Calculated properties

Al in place of Hf at the 180° domain wall on (100) in polar orthorhombic (Pca21) Hf0.5Zr0.5O2, with the tetragonal pattern kept and the polar layers in register, cations ordered in planes that alternate along c, charge -1, defect at (0, 0, 0) of the non-polar parent's cell, one defect per 51 Å² of wall by HSE06 on r2SCAN+rVV10 geometries (remark: not checked against measurements; the two domains differ here, though by symmetry they shouldn't; the fixed cell favours places midway through a step; uncorrected for its images' field, which can attract the wall) → binding energy to the wall (positive if they attract) -0.027 eV
wurtzite AlN with Mg on an Al site and O on an N site, paired, at the 180° domain wall on (21-30), stepped IDB* (a kink each 2½ cells), propagating through movement of those kinks, net defect charge 0, defect coordinates (0.333, 0.667, 0) and (-0.333, 0.333, 0) referred to the cell of the nonpolar parent phase, one defect in each 82 Å² of wall by PBEsol on r2SCAN+rVV10 geometries (remark: not checked against measurements) → binding energy to the wall (positive if they attract) 0.167 eV, size of its energy difference between the two domains 0.000 eV
V_O at the 180° (010) DW in polar o-phase ZrO2 (Pca2_1), Pbca-type wall with reversed tetragonal displacements and in-register polar layers, defect of charge 0 at fractional coordinates (0.25, 0.25, 0.25) of the nonpolar parent, 4-fold oxygen site, wall area per defect 54 Å² by LDA on r2SCAN+rVV10 geometries (remark: not checked against measurements) → binding energy to the wall (positive if they attract) 0.026 eV, size of its energy difference between the two domains 0.001 eV
wurtzite AlN with Sc on an Al site and O on an N site, paired, at the 180° domain wall on (21-30), stepped IDB* (a kink each 2½ cells), propagating through movement of those kinks, net defect charge +1, defect coordinates (0.333, 0.667, 0) and (-0.333, 0.333, 0) referred to the cell of the nonpolar parent phase, one defect in each 82 Å² of wall by LDA on r2SCAN+rVV10 geometries (remark: not checked against measurements; uncorrected for its images' field, which can attract the wall) → binding energy to the wall (positive if they attract) 0.204 eV, size of its energy difference between the two domains 0.000 eV
substitutional Nb_Ti at the 180° domain boundary on (110) in tetragonal PbTiO3, strained to match SrTiO3 in a and b, defect carrying charge +1 at (0.5, 0.5, 0.5) in units of the non-polar parent's lattice vectors, sheet density of one defect per 91 Å² of wall by r2SCAN on r2SCAN+rVV10 geometries (remark: not checked against measurements; uncorrected for its images' field, which can attract the wall) → binding energy to the wall (positive if they attract) 0.061 eV, size of its energy difference between the two domains 0.000 eV
N-for-O substitution at the (010)-plane 180° ferroelectric domain wall in o-phase (Pca2_1) HfO2, with the tetragonal pattern reversed and the polar layers in register, which is locally Pbca, at +1% biaxial strain across the polar axis, charge -1, defect at (0.25, 0.75, 0.25) of the non-polar parent's cell, 3-fold O site, one defect per 53 Å² of wall by r2SCAN+rVV10 (remark: not checked against measurements; uncorrected for its images' field, which can attract the wall) → binding energy to the wall (positive if they attract) 0.062 eV, size of its energy difference between the two domains 0.000 eV
Sc in place of Hf at the 180° domain wall on (010) in polar orthorhombic (Pca21) HfO2, with the tetragonal pattern kept and the polar layers in register, charge -1, defect at (0, 0, 0) of the non-polar parent's cell, one defect per 53 Å² of wall by r2SCAN+rVV10 (remark: not checked against measurements; uncorrected for its images' field, which can attract the wall) → binding energy to the wall (positive if they attract) 0.000 eV, size of its energy difference between the two domains 0.001 eV
a vacancy of N at the 180° domain wall on (21-30) in wurtzite GaN, an IDB* with a kink every 2½ cells, whose step moves those kinks, charge +3, one defect per 87 Å² of wall by r2SCAN on r2SCAN+rVV10 geometries (remark: not checked against measurements; one structure has almost no gap; uncorrected for its images' field, which can attract the wall) → binding energy to the wall (positive if they attract) 0.441 eV, size of its energy difference between the two domains 0.000 eV
wurtzite AlN with As replacing N at the 180° domain wall on (10-10), inversion boundary IDB* with zigzag structure, defect with q = 0, periodic wall area 93 Å² per defect by r2SCAN+rVV10 (remark: not checked against measurements) → binding energy to the wall (positive if they attract) 0.039 eV, size of its energy difference between the two domains 0.000 eV
wurtzite AlN with Gd replacing Al at the 180° domain wall on (11-20), wall: armchair IDB, defect charge: 0, wall area per defect: 107 Å² by r2SCAN on r2SCAN+rVV10 geometries (remark: not checked against measurements) → binding energy to the wall (positive if they attract) 0.037 eV, size of its energy difference between the two domains 0.000 eV
Si-for-Hf substitution at the (010)-plane 180° ferroelectric domain wall in o-phase (Pca2_1) Hf0.5Zr0.5O2, with the tetragonal pattern kept and the polar layers in register, cations ordered in planes that alternate along c, at +1% biaxial strain across the polar axis, charge 0, defect at (0, 0, 0) of the non-polar parent's cell, one defect per 53 Å² of wall by LDA on r2SCAN+rVV10 geometries (remark: not checked against measurements; the defect partly reverses its neighbours; the wall slides freely from some places) → binding energy to the wall (positive if they attract) 0.927 eV
In in place of Li at the 180° domain wall on (11-20) in R3c LiNbO3, the Y wall, charge +2, defect at (0.25, 0.25, 0.25) of the non-polar parent's rhombohedral cell, one defect per 82 Å² of wall by r2SCAN on r2SCAN+rVV10 geometries (remark: not checked against measurements; uncorrected for its images' field, which can attract the wall) → binding energy to the wall (positive if they attract) 0.006 eV, size of its energy difference between the two domains 0.001 eV
Nb_Li at the 180° (11-20) DW in R3c-LiTaO3, Y-type wall, q = +4, defect at (0.25, 0.25, 0.25) in the rhombohedral cell of the paraelectric parent, 81 Å² of wall per defect by r2SCAN on r2SCAN+rVV10 geometries (remark: not checked against measurements; the periodic cell distorts the wall's potential step; uncorrected for its images' field, which can attract the wall) → binding energy to the wall (positive if they attract) 0.046 eV, size of its energy difference between the two domains 0.000 eV
Al substituting for Zr paired with an O vacancy at the 180° domain wall on (010) in polar orthorhombic (Pca2₁) ZrO2, no sign change of the tetragonal order parameter at the wall, polar sheets in register, charge +1 defect at (x, y, z) = (0, 0, 0) and (-0.25, -0.25, 0.25) of the nonpolar parent cell, 3-fold O site, one such defect every 54 Å² of wall by r2SCAN on r2SCAN+rVV10 geometries (remark: not checked against measurements; the wall slides freely from some places; uncorrected for its images' field, which can attract the wall) → binding energy to the wall (positive if they attract) 0.996 eV
wurtzite AlN with B replacing Al at the 180° domain wall on (10-10), zigzag IDB*, ε_xx = ε_yy = +2% with z along the polar axis, charge q = 0, 1 defect per 93 Å² of domain wall by r2SCAN+rVV10 (remark: not checked against measurements) → binding energy to the wall (positive if they attract) 0.091 eV, size of its energy difference between the two domains 0.000 eV
proton bound to O at the 180° domain wall on (100) in tetragonal PbTiO3, strained to match SrTiO3 in a and b, defect carrying charge +1 at (0.5, 0.5, 0) in units of the non-polar parent's lattice vectors, sheet density of one defect per 65 Å² of wall by PBEsol on r2SCAN+rVV10 geometries (remark: not checked against measurements; uncorrected for its images' field, which can attract the wall) → binding energy to the wall (positive if they attract) 0.151 eV, size of its energy difference between the two domains 0.001 eV